Simulation summary

diiron boride(101) surface (space group I4/mcm), 6.4 Å thick film by DFT (PBEsol) -> density of states within about 0.2 eV of the Fermi level 0.848 states/eV per atom, spin polarisation near the Fermi level -36.25 %, largest spin moment on one atom 2.473 μB
vulcanite CuTe (space group Pmmn), sheet, 4 layers by DFT-LDA -> density of states within about 0.2 eV of the Fermi level 0.385 states/eV per atom